First-principles data

Formula	Symmetry	Functional	Remark	Conduction-band effective mass [m_0]
Mg2Hg2SeTe3	P-4m2	HLE16	-	0.17
Ge3Ga3Sb3Se2S	P31m	HSE06+D3(BJ)	-	0.13
Ag4Ge2S2Te3Se	P1	r²SCAN	doubtful: the gap is so narrow that the bands may be inverted	0.10
Tl2PbICl3	Cm	MVS	-	0.76